a-SiO₂ with an OH site density of 4.1 sites/nm², MoO2Cl2 adsorbed on a full inhibitor layer of HCOOH (bound by HCOOH + OH* → CHO2* + H2O; 4.1 per nm²), less one molecule per cell,, surface cell area 1.45 nm² | transition-state theory on r²SCAN+rVV10 (remark: not checked against measurements; one patch of a glass that a learned potential made; the slab has a lower form; with estimated vibrations) | Arrhenius activation energy Ea,des for desorption of the intact molecule, T = 400 °C: 1.02 eV | log10 of the pre-exponential factor for molecular desorption in s⁻¹ at 400 °C: 18.0 | log10[k_des,mol (s⁻¹)] at 250 °C: 8.1 | log10[k_des,mol (s⁻¹)] at 400 °C: 10.3 | log10[k_des,mol (s⁻¹)] at 550 °C: 11.7
beta-Ga2O3 [C2/m], F on O's site, threefold (two octahedral Ga neighbors) O site, charge +1, no free-carrier scattering, 1e20 defects/cm³, averaged over directions | r²SCAN + T-matrix and Boltzmann transport (remark: this method missed its lab check on dopants that give free carriers) | LTC at room temperature with the defect modelled solely by its mass difference ΔM: 18.7 W/mK
aqueous complexation equilibrium Cu(NH₂OH)(H₂O)₃⁺ + NH₂OH = Cu(NH₂OH)₂(H₂O)⁺ + 2 H₂O, ligand, in any protonation state: hydroxylamine | ωB97M-V/SMD//B3LYP-D4 with no outer waters (remark: this method missed its lab check; the method's mean absolute error on like measurements is 8.1 log units) | base-10 logarithm of the binding constant K at 25 °C: 4.7 | standard molar Gibbs energy of reaction at 25 °C: -26.8 kJ mol⁻¹
the transition state of the gas-phase protolysis BCl3 + (CH3)2NNH2 → BCl2NHN(CH3)2 + HCl, singlet path | ωB97X-D3(BJ) | unsigned imaginary frequency νi: 769 cm⁻¹ | sum of Hirshfeld charges on the atoms of the first reactant: -0.30 e
CoSi₂ [Fm3̄m], cubic fluorite phase, isotropic in-plane tensile strain in (100), stress-free along the normal | r2SCAN | minimum acoustic tensor eigenvalue ρv² under 12% biaxial strain: 14.1 GPa
SrAg [Pnma], r²SCAN geometry, b < c < a setting | PBEsol + Boltzmann transport with a constant relaxation time (remark: the same calculation in r2SCAN missed its lab check on Hall coefficients for a constant mean free path) | ordinary Hall coefficient R0 at 295 K in a weak field parallel to a (negative for electron-like carriers): 3.30 ×10⁻¹⁰ m³/C | low-field Hall coefficient R0 for H ∥ b at T = 295 K: -2.17 ×10⁻¹⁰ m³/C | ordinary Hall resistivity per unit field ρH/B at 295 K for weak B along c (negative for electron-like conduction): 1.83 ×10⁻¹⁰ m³/C | ordinary RH at 295 K (low-field limit, directional average, negative if electron-like): 0.987 ×10⁻¹⁰ m³/C
gas-phase dissociation WOCl4(NHMe2) → WOCl3(NHMe2) + Cl | B2GP-PLYP-D3(BJ)//ωB97X-D3(BJ) (remark: not checked against measurements) | ΔE_diss(0 K): 2.47 eV
bare TiN(100) surface versus an amorphous SiO₂ surface with 4.1 OH per nm², initial uptake of tricarbonyl(trimethylenemethane)ruthenium after the inhibitor butanal (100 Pa; a full layer wherever it stays), under 10 Pa of precursor | transition-state theory on r²SCAN+rVV10 (no better than guessing on published processes) (remark: this method missed its lab check on sticking probabilities; first steps on ideal surfaces, not a film's selectivity; one patch of a glass that a learned potential made; the limits are for a further step that takes 1 s or no time; the reference surface relaxed to a lower form; the slab has a lower form; this approach missed its lab check on selectivity; uptake on TiN(100) is rough) | lower end of the estimated range of log10 of the TiN(100) versus SiO₂ uptake-rate ratio at 250 °C: -20.7 | lower end of the estimated range of log10 of the TiN(100) versus SiO₂ uptake-rate ratio at 350 °C: -19.1 | upper end of the estimated range of log10 of the TiN(100)-to-SiO₂ uptake rate ratio at 250 °C: -17.8 | upper end of the estimated range of log10 of the TiN(100)-to-SiO₂ uptake rate ratio at 350 °C: -13.1
aqueous reaction CH6O6Si4 (SMILES C[Si]12O[SiH]3O[SiH](O[SiH](O3)O1)O2) + HF → CH7FO6Si4 (SMILES C[Si]1(F)O[SiH]2O[SiH](O)O[SiH](O2)O1), pure water as a continuum only, non-dissociated solutes at 1 mol/L | ωB97M-V/C-PCM//B3LYP-D4 (remark: checked against only a few measurements) | ΔG_rxn at 25 °C: -72.8 kJ mol⁻¹
wurtzite GaN alloyed with In at 50% of the cation sites, 0 GPa, Ga₂₄In₂₄N₄₈ quasirandom supercell, single configuration | r²SCAN+rVV10 | effective coordination number of Ga: 4.0 | mean bond length of gallium atoms: 1.967 Å | effective coordination number of In: 4.0 | mean bond length of indium atoms: 2.138 Å | effective coordination number of N: 3.8 | mean bond length of nitrogen atoms: 2.033 Å
zincite (ZnO), N interstitial, net magnetization 0 μB (q = +3), 1 μB (q = +2) | DD-r²SCAN (remark: the same atoms are lower as another defect; one charge is never the lowest (negative U); from an extrapolated curve; such barriers missed their lab check, and real ones can be far lower) | classical electron-capture energy barrier from the crossing of the configuration-coordinate curves, initial charge +3: 0.10 eV
gas-phase dissociation SnEt2Cl2⁺ → SnEt2Cl⁺ + Cl | ωB97M-V//ωB97X-D3(BJ) (remark: not checked against measurements) | dissociation energy (T = 0 K): 1.74 eV
polar orthorhombic (Pca21) Hf0.5Zr0.5O2 with Al on 6.25% of the cation sites, Si on 3.12% of the cation sites and compensating vacancies on 1.56% of the O sites, stress-free, one quasi-random Zr15Hf14Al2SiO63 cell | r²SCAN+rVV10 (remark: the polar phase is strongly distorted) | effective coordination number of Al: 5.0 | mean bond length of aluminum atoms: 1.891 Å | effective coordination number of Hf: 6.4 | mean bond length of hafnium atoms: 2.117 Å | effective coordination number of Zr: 6.4 | mean bond length of zirconium atoms: 2.133 Å
splitting of surface-bound CNH into surface-bound CN and one hydrogen adatom on the nickel/silicon-terminated (010) face of NiSi (b the shortest axis, c the longest) | rev-vdW-DF2 (remark: not checked against measurements) | surface reaction energy ΔE, each adsorbate in its own cell: -0.14 eV
Mo(NH₂)(HF)F₃* dissociation to Mo(NH₂)F₃* + HF* on β-Mo₂N(001) (Mo/N termination) | rev-vdW-DF2 (remark: this method missed its lab check) | ETS − EIS, with the adsorbed reactant as initial state: 0.13 eV
Si(100)-(2×1), with one H on each dimer atom, C atom (in C2H6Al; bonded to 3 H and Al; one of 2 alike) of the adsorbed product of the step Si-H* + AlMe3 → Si-AlMe2* + CH4, coverage 0.85 per nm² | PBEsol ΔSCF on r²SCAN+rVV10 geometries (remark: not checked against measurements; the product may have lower forms) | C 1s core-level shift with respect to C bound to 3 H and Al in gaseous TMA: -0.97 eV